First-principles data

The reaction O-H* + O-Mn(C5H5)* → (O)2Mn* + CpH (later ligand exchange; following O-H* + MnCp2 → O-Mn(C5H5)* + CpH; the grafted Mn is bonded to one O and one OH of the surface) on amorphous SiO2 with 4.1 OH per nm² (1.45 nm² cell) was studied in transition-state theory on rev-vdW-DF2//r2SCAN+rVV10 (remark: r2SCAN+rVV10 missed its lab check on barriers; one patch of a glass that a learned potential made; the products lie above the transition state), where its log10 of the rate constant in s⁻¹ at 100 °C equals 7.1, its log10 of the rate constant in s⁻¹ at 200 °C equals 8.3, its log10 of the rate constant in s⁻¹ at 300 °C equals 9.0 and its log10 of the rate constant in s⁻¹ at 400 °C equals 9.6.

Within transition-state theory on RPBE//r2SCAN+rVV10, the etch step (*N)2(*NH)SiH + HCl(g) → (*N)2(*NH)SiCl + H2(g) (HCl replacing H) on β-Si<sub>3</sub>N<sub>4</sub>(0001) with 6.0 × 10¹⁴ NH<sub>2</sub>/cm² and 6.0 × 10¹⁴ NH/cm² (simulation cell of 1.50 nm²) (remark: r2SCAN+rVV10 missed its lab check on barriers; a higher saddle may lie on the way; a proton is already shared or passed in the adsorbed state) is found to have a log10 of the rate constant in s⁻¹ for reaction from the adsorbed state at 25 °C of -15.9, a log10 of the rate constant in s⁻¹ for reaction from the adsorbed state at 250 °C of -3.3 and a log10 of the rate constant in s⁻¹ for reaction from the adsorbed state at 600 °C of 3.5.

The reaction SiH2Cl* → SiHCl* + H* (decomposition of an adsorbed fragment; the group's H moves to a surface Si atom that is three or more bonds from its site, and its Si atom bonds to a surface Si atom that is two bonds from its site) at the two atoms of one dimer (Si-SiH2Cl and Si-Cl) on otherwise clean Si(001)-2×1 at ε∥ = −1.5% (A = 2.29 nm² per surface cell) was studied in transition-state theory on RPBE//r2SCAN+rVV10 (remark: r2SCAN+rVV10 missed its lab check on barriers; a bare dimer is flat rather than buckled in some state; a spin crossing wasn't calculated; the reference surface relaxed to a lower form), where its log10 of the rate constant in s⁻¹ at 400 °C equals 4.9, its log10 of the rate constant in s⁻¹ at 600 °C equals 6.7, its log10 of the rate constant in s⁻¹ at 800 °C equals 7.8 and its log10 of the rate constant in s⁻¹ at 1000 °C equals 8.6.